First-principles data

neutral Se atom interacting with a neutral Cs atom in vacuum, ΔE = E_pair − ΣE_atom, lowest electronic state identified; scalar-relativistic Hartree-Fock (remark: not checked against measurements); interaction energy (0.3 Å apart): 10878.9 eV; interaction energy (0.35 Å apart): 7418.7 eV; interaction energy (0.4 Å apart): 5137.3 eV; interaction energy (0.45 Å apart): 3631.8 eV; interaction energy (0.5 Å apart): 2659.6 eV; interaction energy (0.6 Å apart): 1533.9 eV
an isolated pair of neutral Ar and Ta atoms, lowest electronic state found, relative to the separate atoms; scalar-relativistic CCSD(T) (remark: not checked against measurements; lacks spin-orbit coupling, which matters here); interaction energy (2.8 Å apart): 0.238 eV; interaction energy (3 Å apart): 0.144 eV; interaction energy (3.25 Å apart): 0.068 eV; interaction energy (3.5 Å apart): 0.022 eV
neutral Cl atom interacting with a neutral Zr atom in vacuum, ΔE = E_pair − ΣE_atom, lowest electronic state identified; scalar-relativistic LDA (remark: not checked against measurements); interaction energy (1.2 Å apart): 49.26 eV; interaction energy (1.3 Å apart): 31.13 eV; interaction energy (1.4 Å apart): 18.47 eV; interaction energy (1.5 Å apart): 9.943 eV; interaction energy (1.6 Å apart): 4.150 eV; interaction energy (1.8 Å apart): -2.334 eV
an isolated pair of neutral P and Te atoms, lowest electronic state found, relative to the separate atoms; scalar-relativistic Hartree-Fock (remark: not checked against measurements); interaction energy (1.2 Å apart): 64.91 eV; interaction energy (1.3 Å apart): 44.33 eV; interaction energy (1.4 Å apart): 29.57 eV; interaction energy (1.5 Å apart): 19.07 eV; interaction energy (1.6 Å apart): 11.76 eV; interaction energy (1.8 Å apart): 3.544 eV
neutral Se atom interacting with a neutral Kr atom in vacuum, ΔE = E_pair − ΣE_atom, lowest electronic state identified; scalar-relativistic r2SCAN (remark: not checked against measurements); interaction energy (2.2 Å apart): 1.537 eV; interaction energy (2.4 Å apart): 1.158 eV; interaction energy (2.6 Å apart): 0.670 eV; interaction energy (2.8 Å apart): 0.312 eV; interaction energy (3 Å apart): 0.131 eV; interaction energy (3.25 Å apart): 0.031 eV
an isolated pair of neutral B and Sc atoms, lowest electronic state found, relative to the separate atoms; scalar-relativistic Hartree-Fock (remark: not checked against measurements); interaction energy (0.35 Å apart): 719.2 eV; interaction energy (0.4 Å apart): 517.3 eV; interaction energy (0.45 Å apart): 385.5 eV; interaction energy (0.5 Å apart): 295.3 eV; interaction energy (0.6 Å apart): 179.7 eV; interaction energy (0.7 Å apart): 108.0 eV
an isolated pair of neutral B and Ir atoms, lowest electronic state found, relative to the separate atoms; scalar-relativistic MP2 (remark: not checked against measurements; lacks spin-orbit coupling, which matters here); interaction energy (1.3 Å apart): 0.775 eV
neutral Ag atom interacting with a neutral W atom in vacuum, ΔE = E_pair − ΣE_atom, lowest electronic state identified; scalar-relativistic Hartree-Fock (remark: not checked against measurements); interaction energy (0.9 Å apart): 411.8 eV; interaction energy (1 Å apart): 252.8 eV
neutral Ni atom interacting with a neutral Hf atom in vacuum, ΔE = E_pair − ΣE_atom, lowest electronic state identified; scalar-relativistic r2SCAN (remark: not checked against measurements; lacks spin-orbit coupling, which matters here); interaction energy (1.6 Å apart): 2.395 eV; interaction energy (1.8 Å apart): -1.555 eV; interaction energy (2 Å apart): -2.805 eV
isolated neutral Ag–Ag diatomic system, ΔE = E_pair − ΣE_atom, lowest electronic state identified; scalar-relativistic ωB97M-V (remark: not checked against measurements); interaction energy (0.8 Å apart): 602.6 eV; interaction energy (0.9 Å apart): 374.2 eV; interaction energy (1 Å apart): 242.1 eV; interaction energy (1.1 Å apart): 158.4 eV; interaction energy (1.2 Å apart): 104.0 eV; interaction energy (1.3 Å apart): 68.47 eV
neutral O atom interacting with a neutral Pt atom in vacuum, ΔE = E_pair − ΣE_atom, lowest electronic state identified; scalar-relativistic LDA (remark: not checked against measurements); interaction energy (0.2 Å apart): 9721.9 eV; interaction energy (0.25 Å apart): 5995.8 eV; interaction energy (0.3 Å apart): 3880.4 eV; interaction energy (0.35 Å apart): 2590.9 eV; interaction energy (0.4 Å apart): 1794.0 eV; interaction energy (0.45 Å apart): 1280.9 eV
neutral Nb atom interacting with a neutral Sn atom in vacuum, ΔE = E_pair − ΣE_atom, lowest electronic state identified; scalar-relativistic Hartree-Fock (remark: not checked against measurements); interaction energy (1.4 Å apart): 51.51 eV; interaction energy (1.5 Å apart): 35.32 eV; interaction energy (1.6 Å apart): 24.36 eV; interaction energy (1.8 Å apart): 11.31 eV; interaction energy (2 Å apart): 4.855 eV; interaction energy (2.2 Å apart): 1.782 eV
an isolated pair of neutral Mg and Hf atoms, lowest electronic state found, relative to the separate atoms; scalar-relativistic r2SCAN (remark: not checked against measurements; lacks spin-orbit coupling, which matters here); interaction energy (2.6 Å apart): -0.123 eV; interaction energy (2.8 Å apart): -0.365 eV
isolated neutral Ca–Ca diatomic system, ΔE = E_pair − ΣE_atom, lowest electronic state identified; scalar-relativistic MP2 (remark: not checked against measurements; less sure, as one determinant describes the pair poorly); interaction energy (0.25 Å apart): 5006.1 eV; interaction energy (1.6 Å apart): 13.92 eV; interaction energy (3.25 Å apart): 0.841 eV; interaction energy (3.5 Å apart): 0.554 eV; interaction energy (3.75 Å apart): 0.405 eV
neutral K atom interacting with a neutral Ni atom in vacuum, ΔE = E_pair − ΣE_atom, lowest electronic state identified; scalar-relativistic LDA (remark: not checked against measurements); interaction energy (0.5 Å apart): 1006.0 eV; interaction energy (0.6 Å apart): 534.0 eV; interaction energy (0.7 Å apart): 289.3 eV; interaction energy (0.8 Å apart): 165.3 eV; interaction energy (0.9 Å apart): 98.99 eV; interaction energy (1 Å apart): 60.70 eV
neutral P atom interacting with a neutral V atom in vacuum, ΔE = E_pair − ΣE_atom, lowest electronic state identified; scalar-relativistic ωB97M-V (remark: not checked against measurements); interaction energy (0.15 Å apart): 11777.4 eV; interaction energy (0.2 Å apart): 6746.3 eV; interaction energy (0.25 Å apart): 4307.9 eV; interaction energy (0.3 Å apart): 2895.0 eV; interaction energy (0.35 Å apart): 1967.4 eV; interaction energy (0.4 Å apart): 1380.7 eV
neutral Ru atom interacting with a neutral Os atom in vacuum, ΔE = E_pair − ΣE_atom, lowest electronic state identified; scalar-relativistic MP2 (remark: not checked against measurements; lacks spin-orbit coupling, which matters here; far from CCSD(T), as second order isn't enough); interaction energy (1.5 Å apart): 11.34 eV; interaction energy (1.6 Å apart): 3.319 eV; interaction energy (1.8 Å apart): -4.312 eV; interaction energy (2 Å apart): -6.594 eV
neutral He atom interacting with a neutral Nb atom in vacuum, ΔE = E_pair − ΣE_atom, lowest electronic state identified; scalar-relativistic Hartree-Fock (remark: not checked against measurements); interaction energy (2.2 Å apart): 0.218 eV
neutral Re atom interacting with a neutral Bi atom in vacuum, ΔE = E_pair − ΣE_atom, lowest electronic state identified; scalar-relativistic MP2 (remark: not checked against measurements); interaction energy (1 Å apart): 370.7 eV; interaction energy (1.1 Å apart): 239.5 eV
neutral Pt atom interacting with a neutral Au atom in vacuum, ΔE = E_pair − ΣE_atom, lowest electronic state identified; scalar-relativistic ωB97M-V (remark: not checked against measurements; lacks spin-orbit coupling, which matters here); interaction energy (1.2 Å apart): 139.4 eV; interaction energy (1.3 Å apart): 89.85 eV; interaction energy (1.4 Å apart): 57.44 eV; interaction energy (1.5 Å apart): 36.34 eV; interaction energy (1.6 Å apart): 22.58 eV; interaction energy (1.8 Å apart): 7.574 eV
an isolated pair of neutral K and Lu atoms, lowest electronic state found, relative to the separate atoms; scalar-relativistic LDA (remark: not checked against measurements); interaction energy (0.7 Å apart): 568.0 eV; interaction energy (0.8 Å apart): 344.6 eV; interaction energy (0.9 Å apart): 213.6 eV; interaction energy (1 Å apart): 137.4 eV; interaction energy (1.1 Å apart): 89.94 eV; interaction energy (1.2 Å apart): 60.31 eV
isolated neutral Ti–Ti diatomic system, ΔE = E_pair − ΣE_atom, lowest electronic state identified; scalar-relativistic PBE0 (remark: not checked against measurements); interaction energy (1.1 Å apart): 38.48 eV; interaction energy (1.2 Å apart): 22.54 eV; interaction energy (1.3 Å apart): 12.41 eV; interaction energy (1.4 Å apart): 6.159 eV; interaction energy (1.5 Å apart): 2.533 eV; interaction energy (1.6 Å apart): 0.377 eV
neutral Cu atom interacting with a neutral Rh atom in vacuum, ΔE = E_pair − ΣE_atom, lowest electronic state identified; scalar-relativistic PBE0 (remark: not checked against measurements); interaction energy (0.7 Å apart): 575.8 eV; interaction energy (0.8 Å apart): 335.2 eV; interaction energy (0.9 Å apart): 203.7 eV; interaction energy (1 Å apart): 126.0 eV; interaction energy (1.1 Å apart): 78.01 eV; interaction energy (1.2 Å apart): 48.13 eV
neutral Tc atom interacting with a neutral Hg atom in vacuum, ΔE = E_pair − ΣE_atom, lowest electronic state identified; scalar-relativistic MP2 (remark: not checked against measurements); interaction energy (1.5 Å apart): 34.66 eV; interaction energy (1.6 Å apart): 23.86 eV; interaction energy (1.8 Å apart): 11.22 eV; interaction energy (2 Å apart): 4.875 eV; interaction energy (2.2 Å apart): 1.840 eV; interaction energy (2.4 Å apart): 0.588 eV